First-principles data

transition-state theory on optB88-vdW//r2SCAN+rVV10 run on a-SiO₂ with a surface OH coverage of 4.1 per nm², reaction O-[C8H11O2Si]* + HfCp(NMe2)3 → O-Hf(C5H5)(NMe2)2* + [C8H11O2Si]NMe2 (HfCp(NMe2)3 = (cyclopentadienyl)tris(dimethylamido)hafnium) at a full inhibitor layer of trimethoxy(phenyl)silane (bound by SiPh(OMe)3 + H* → SiC8H11O2* + CH4O; 2.1 per nm²), less one molecule per cell,, 1.45 nm² cell, gas at 10 Pa (remark: not checked against measurements; an unconfirmed saddle; one patch of a glass that a learned potential made; the reference layer relaxed to a lower form; the slab has a lower form; with estimated vibrations) finished: log10(net TOF / s⁻¹) at 150 °C, without competing reactions = -10.4, log10(net TOF / s⁻¹) at 250 °C, without competing reactions = -8.2, log10(net TOF / s⁻¹) at 350 °C, without competing reactions = -7.4
transition-state theory on optB88-vdW//r2SCAN+rVV10 run on W(110) (clean surface), reaction Hf(NMe2)4 → Hf(NMe2)3* + NMe2* (Hf(NMe2)4 = tetrakis(dimethylamido)hafnium) at a full inhibitor layer of iodoethane (bound by EtI → C2H4* + I* + ½ H2; 2.7 per nm²), less one molecule per cell,, 1.48 nm² cell, gas at 10 Pa (remark: not checked against measurements; from a constrained structure, not a true saddle; the inhibitors move aside, over an unknown barrier; the product can fall back, so it assumes a further step that takes 1 s; the reference layer relaxed to a lower form; with estimated vibrations) finished: log10(net TOF / s⁻¹) at 150 °C, without competing reactions = -13.0, log10(net TOF / s⁻¹) at 250 °C, without competing reactions = -14.3, log10(net TOF / s⁻¹) at 350 °C, without competing reactions = -15.1
transition-state theory on optB88-vdW//r2SCAN+rVV10 run on a-Al₂O₃ with a surface OH coverage of 7.2 per nm², reaction C6H6N* + H* → aniline at a full inhibitor layer of aniline (bound by aniline + OH* → C6H6N* + H2O; 4.5 per nm²), 1.11 nm² cell (remark: r2SCAN+rVV10 missed its lab check on layers' densities and losses; one patch of a glass that a learned potential made; the loss may only thin the layer; the slab has a lower form) finished: log10(net TOF / s⁻¹) at 150 °C, without competing reactions = -1.5, log10(net TOF / s⁻¹) at 250 °C, without competing reactions = 2.4, log10(net TOF / s⁻¹) at 350 °C, without competing reactions = 5.0, log10(net TOF / s⁻¹) at 450 °C, without competing reactions = 6.9
transition-state theory on HSE06-D3(BJ)//r2SCAN+rVV10 run on a-Ta₂O₅ with a surface OH coverage of 4.7 per nm², reaction Ru(dmbd)(CO)3 → Ru(dmbd)(CO)2* + CO (Ru(dmbd)(CO)3 = tricarbonyl(2,3-dimethylbutadiene)ruthenium), 1.27 nm² cell, gas at 10 Pa (remark: r2SCAN+rVV10 missed its lab check on sticking probabilities; one patch of a glass that a learned potential made; other bonds change too; the slab has a lower form) finished: log10(net TOF / s⁻¹) at 150 °C, without competing reactions = -8.9, log10(net TOF / s⁻¹) at 250 °C, without competing reactions = -6.8, log10(net TOF / s⁻¹) at 350 °C, without competing reactions = -5.8, log10(net TOF / s⁻¹) at 450 °C, without competing reactions = -5.1
transition-state theory on r2SCAN+rVV10 run on Ru(0001) (clean surface), reaction HfCp2Me2 → C12H15Hf* + H* (by C-H scission; HfCp2Me2 = bis(cyclopentadienyl)dimethylhafnium) at a full inhibitor layer of pyridine (bound by pyridine → pyridine*; 2.5 per nm²), less one molecule per cell,, 1.57 nm² cell, gas at 10 Pa (remark: not checked against measurements; with estimated vibrations) finished: log10(net TOF / s⁻¹) at 150 °C, without competing reactions = 4.1, log10(net TOF / s⁻¹) at 250 °C, without competing reactions = 4.1, log10(net TOF / s⁻¹) at 350 °C, without competing reactions = 4.1
transition-state theory on r2SCAN+rVV10 run on TiN(100) (clean surface), reaction RuO4 → RuO3* + O* at a full inhibitor layer of N,N-dimethylaniline (bound by PhNMe2 → C8H10N* + ½ H2; 2.2 per nm²), less one molecule per cell,, 1.78 nm² cell, gas at 10 Pa (remark: not checked against measurements; from a constrained structure, not a true saddle; its electronic state is in doubt; other bonds change too; with estimated vibrations) finished: log10(net TOF / s⁻¹) at 150 °C, without competing reactions = 4.3, log10(net TOF / s⁻¹) at 250 °C, without competing reactions = 4.3, log10(net TOF / s⁻¹) at 350 °C, without competing reactions = 4.2
transition-state theory on optB88-vdW//r2SCAN+rVV10 run on a-HfO₂ with a surface OH coverage of 6.7 per nm², reaction PH3 → PH2* + H*, 1.19 nm² cell, gas at 10 Pa (remark: r2SCAN+rVV10 missed its lab check on sticking probabilities; a lower path may exist; one patch of a glass that a learned potential made; other bonds change too; the product can fall back, so it assumes a further step that takes 1 s; with estimated vibrations) finished: log10(net TOF / s⁻¹) at 150 °C, without competing reactions = -27.1, log10(net TOF / s⁻¹) at 250 °C, without competing reactions = -24.2, log10(net TOF / s⁻¹) at 350 °C, without competing reactions = -22.2, log10(net TOF / s⁻¹) at 450 °C, without competing reactions = -20.8
transition-state theory on rev-vdW-DF2//r2SCAN+rVV10 run on Cu(111) (clean surface), reaction HfCp(NMe2)3 → Hf(C5H5)(NMe2)2* + NMe2* (HfCp(NMe2)3 = (cyclopentadienyl)tris(dimethylamido)hafnium) at a full inhibitor layer of HCOOH (bound by HCOOH → CHO2* + ½ H2; 6.7 per nm²), 1.48 nm² cell, gas at 10 Pa (remark: not checked against measurements; a lower path may exist; a surface atom is drawn up, over an unknown barrier; from a constrained structure, not a true saddle; the final products' energy is unknown; the inhibitors move aside, over an unknown barrier; with estimated vibrations) finished: log10(net TOF / s⁻¹) at 150 °C, without competing reactions = -20.8, log10(net TOF / s⁻¹) at 250 °C, without competing reactions = -17.9, log10(net TOF / s⁻¹) at 350 °C, without competing reactions = -15.9